DFT results

monoclinic Y$_2$O$_3$ was studied in r2SCAN meta-GGA, where its crystallographic density D$_x$ equals 5.45 g/cm3, its energy above the convex hull of competing phases equals 34 meV/atom and its cohesive energy per atom equals 7.19 eV atom⁻¹. When Y2O3 (C2/m) is measured, the density is 5.41 g/cm³ (monoclinic, theoretical (X-ray) density). When Y2O3 (cubic, Ia-3) is measured, the cohesive energy is 7.2726 eV per atom (0 K).

YCu4Al (Cmmm) was studied in r2SCAN meta-GGA, where its crystallographic density D$_x$ equals 6.80 g/cm3, its energy above the convex hull of competing phases equals -8 meV/atom and its density of states at the Fermi level equals 0.47 per eV per atom.

Within r2SCAN meta-GGA, PON (I-4m2) is found to have a crystallographic density D$_x$ of 2.50 g/cm3, an energy above the convex hull of competing phases of 24 meV/atom and a cohesive energy per atom of 4.93 eV atom⁻¹.

Within r2SCAN meta-GGA, SrAg2Cl4 (I422) is found to have a crystallographic density D$_x$ of 4.28 g/cm3 and a cohesive energy per atom of 3.33 eV atom⁻¹.

the barium palladium hydride Ba$_2$Pd$_2$H (Amm2) was studied in DFT (PBEsol), where its crystallographic density D$_x$ equals 7.07 g/cm3 and its density of states at the Fermi level equals 0.25 per eV per atom.

ThP2 (P21/m) was studied in r2SCAN meta-GGA, where its crystallographic density D$_x$ equals 7.29 g/cm3, its energy above the convex hull of competing phases equals 36 meV/atom, its cohesive energy per atom equals 5.47 eV atom⁻¹ and its density of states at the Fermi level equals 0.19 per eV per atom.

CaCo2Al4Si3 (P-3m1) was studied in r2SCAN meta-GGA, where its crystallographic density D$_x$ equals 3.51 g/cm3, its energy above the convex hull of competing phases equals 45 meV/atom, its cohesive energy per atom equals 4.37 eV atom⁻¹ and its density of states at the Fermi level equals 0.29 per eV per atom.

La3Pd4Zn4 (Immm) was studied in r2SCAN meta-GGA, where its crystallographic density D$_x$ equals 8.14 g/cm3, its energy above the convex hull of competing phases equals -11 meV/atom, its cohesive energy per atom equals 3.82 eV atom⁻¹ and its density of states at the Fermi level equals 0.49 per eV per atom.

the lead zinc tungsten oxide Pb$_2$ZnWO$_6$ (Fm-3m) was studied in r2SCAN meta-GGA, where its crystallographic density D$_x$ equals 9.87 g/cm3, its energy above the convex hull of competing phases equals 61 meV/atom and its cohesive energy per atom equals 4.98 eV atom⁻¹.

Within r2SCAN meta-GGA, the platinum thallium phosphide Pt$_6$Tl$_2$P (I4/mmm) is found to have a crystallographic density D$_x$ of 16.96 g/cm3, an energy above the convex hull of competing phases of 49 meV/atom, a cohesive energy per atom of 4.84 eV atom⁻¹ and a density of states at the Fermi level of 0.38 per eV per atom.

ordered Sn$_{0.5}$Ge$_{0.5}$S (Pmc2$_1$) was studied in rev-vdW-DF2, where its crystallographic density D$_x$ equals 4.62 g/cm3 and its energy above the convex hull of competing phases equals 22 meV/atom.

intermetallic IrZn$_2$Ga (F-43m) was studied in DFT (PBE), where its crystallographic density D$_x$ equals 11.26 g/cm3, its energy above the convex hull of competing phases equals 207 meV/atom, its cohesive energy per atom equals 3.14 eV atom⁻¹ and its density of states at the Fermi level equals 0.37 per eV per atom.

MgAl$_2$Se$_2$S$_2$ (R-3m) was studied in r2SCAN+rVV10, where its crystallographic density D$_x$ equals 3.62 g/cm3 and its cohesive energy per atom equals 4.15 eV atom⁻¹.

rhombohedral La$_2$NiMnO$_6$ was studied in r2SCAN+U, where its crystallographic density D$_x$ equals 6.95 g/cm3 and its energy above the convex hull of competing phases equals -48 meV/atom.

the lutetium zirconium antimonide LuZrSb (P4/nmm) was studied in DFT (PBE), where its crystallographic density D$_x$ equals 8.73 g/cm3, its energy above the convex hull of competing phases equals -45 meV/atom, its cohesive energy per atom equals 5.09 eV atom⁻¹ and its density of states at the Fermi level equals 0.94 per eV per atom.

Within r2SCAN meta-GGA, the lithium tantalum tungsten oxide Li$_2$Ta$_3$WO$_{12}$ (Cmm2) is found to have a crystallographic density D$_x$ of 7.53 g/cm3, an energy above the convex hull of competing phases of 95 meV/atom, a cohesive energy per atom of 6.50 eV atom⁻¹ and a density of states at the Fermi level of 0.22 per eV per atom.

the barium bismuth niobium oxide Ba$_2$BiNbO$_6$ (Fm-3m) was studied in r2SCAN meta-GGA, where its crystallographic density D$_x$ equals 7.00 g/cm3, its energy above the convex hull of competing phases equals 37 meV/atom and its cohesive energy per atom equals 5.64 eV atom⁻¹.

Within r2SCAN meta-GGA, the thorium ruthenium phosphide ThRu$_6$P$_4$ (P-6m2) is found to have a crystallographic density D$_x$ of 10.20 g/cm3, an energy above the convex hull of competing phases of 9 meV/atom, a cohesive energy per atom of 6.04 eV atom⁻¹ and a density of states at the Fermi level of 0.43 per eV per atom.

Within r2SCAN meta-GGA, the lanthanum silver silicide LaAgSi (I4$_1$md) is found to have a crystallographic density D$_x$ of 6.38 g/cm3, an energy above the convex hull of competing phases of 52 meV/atom, a cohesive energy per atom of 4.39 eV atom⁻¹ and a density of states at the Fermi level of 0.69 per eV per atom.

Within r2SCAN meta-GGA, intermetallic SrCa$_2$Pd (Cmcm) is found to have a crystallographic density D$_x$ of 3.35 g/cm3, an energy above the convex hull of competing phases of 21 meV/atom, a cohesive energy per atom of 2.91 eV atom⁻¹ and a density of states at the Fermi level of 0.50 per eV per atom.

Within r2SCAN+rVV10, the vanadium rhenium oxide VReO$_6$ (C2) is found to have a crystallographic density D$_x$ of 5.62 g/cm3, an energy above the convex hull of competing phases of 14 meV/atom and a cohesive energy per atom of 5.76 eV atom⁻¹.

the lithium yttrium telluride LiYTe$_2$ (R-3m) was studied in r2SCAN+rVV10, where its crystallographic density D$_x$ equals 5.11 g/cm3 and its cohesive energy per atom equals 4.27 eV atom⁻¹.

Within DFT (PBE), intermetallic PdCu$_4$ (P4$_2$/m) is found to have a crystallographic density D$_x$ of 9.43 g/cm3, an energy above the convex hull of competing phases of 10 meV/atom, a cohesive energy per atom of 3.63 eV atom⁻¹ and a density of states at the Fermi level of 0.32 per eV per atom.

Within r2SCAN meta-GGA, intermetallic Pa$_2$NiGa$_4$Bi$_2$ (I4/mmm) is found to have a crystallographic density D$_x$ of 10.04 g/cm3, an energy above the convex hull of competing phases of 75 meV/atom, a cohesive energy per atom of 4.03 eV atom⁻¹ and a density of states at the Fermi level of 0.56 per eV per atom.

delta-Ni$_2$Al$_3$ (P-3m1) was studied in r2SCAN meta-GGA, where its crystallographic density D$_x$ equals 4.87 g/cm3, its energy above the convex hull of competing phases equals -25 meV/atom, its cohesive energy per atom equals 4.66 eV atom⁻¹ and its density of states at the Fermi level equals 0.23 per eV per atom. Experiment gives it a density of 4.9 g/cm³.

Within r2SCAN meta-GGA, ThInPo (Pnma) is found to have a crystallographic density D$_x$ of 9.70 g/cm3, an energy above the convex hull of competing phases of 151 meV/atom, a cohesive energy per atom of 4.14 eV atom⁻¹ and a density of states at the Fermi level of 0.57 per eV per atom.

Within r2SCAN meta-GGA, SbO(AsO$_4$) (C2/c) is found to have a crystallographic density D$_x$ of 4.89 g/cm3, an energy above the convex hull of competing phases of 9 meV/atom and a cohesive energy per atom of 4.18 eV atom⁻¹.

Within DFT (PBEsol), the barium nickel arsenide BaNiAs (Pnma) is found to have a crystallographic density D$_x$ of 6.39 g/cm3 and a density of states at the Fermi level of 0.81 per eV per atom.

Tl2CdSe2 (P-4m2) was studied in r2SCAN+rVV10, where its crystallographic density D$_x$ equals 7.86 g/cm3, its energy above the convex hull of competing phases equals 48 meV/atom and its cohesive energy per atom equals 2.79 eV atom⁻¹.

Within DFT (PBEsol), TbSc2Ni3Sb3 (I-4m2) is found to have a crystallographic density D$_x$ of 7.64 g/cm3.

Ba$_2$P$_2$Se$_6$ (P2$_1$/c) was studied in r2SCAN+rVV10, where its crystallographic density D$_x$ equals 4.70 g/cm3, its energy above the convex hull of competing phases equals -72 meV/atom and its cohesive energy per atom equals 3.99 eV atom⁻¹.

the lithium rhodium iridium silicide LiRhIrSi$_2$ (P4/nmm) was studied in r2SCAN meta-GGA, where its crystallographic density D$_x$ equals 7.64 g/cm3, its cohesive energy per atom equals 5.42 eV atom⁻¹ and its density of states at the Fermi level equals 0.405 per eV per atom.